First-principles data

When the Cu₂FeSiSe₄(1 1 0) surface (space group I4̄2m, No. 121) (FeSiSe₂ termination above Se, from the bulk band edges) is calculated with r2SCAN, the E_vac − E_CBM is 4.6 eV. When the IrSbP(0 0 1) surface (space group P2₁/c, No. 14) (Sb termination above P, from the bulk band edges) is calculated with r2SCAN, the E_vac − E_CBM is 4.0 eV. When the CsVF₄(1 0 1̄) surface (space group P2/c, No. 13) (Cs₂F₂ termination above 3 F, from the bulk band edges) is calculated with r²SCAN+U, the E_vac − E_CBM is 2.0 eV. We ran r2SCAN on the Ba₃Ga₁₀GeO₂₀(1 1 0) surface (space group C2/m, No. 12) (O termination above BaGa₂O₂, from the bulk band edges) and found that its E_vac − E_CBM is 2.6 eV. When the Sr₃V₂H₂O₅(1 0 1) surface (space group Immm, No. 71) (a half layer of Sr termination above H, Sr and O, from the bulk band edges) is calculated with HSE06, the E_vac − E_CBM is 0.3 eV. When the (0001) surface of alpha-AlF3 (space group R-3c) (ending in half a plane of F over Al, from the bulk band edges) is calculated with r2SCAN, the E_vac − E_CBM is 4.1 eV. When the (100) surface of ZnB2O4 (space group C2/c) (ending in B over 2 O, from the bulk band edges) is calculated with r2SCAN, the E_vac − E_CBM is 1.8 eV. We ran r2SCAN on the Ba₂GdNbO₆ double perovskite(0 0 1) surface (space group I4/m, No. 87) (O termination above 2 Ba, from the bulk band edges) and found that its E_vac − E_CBM is 0.6 eV.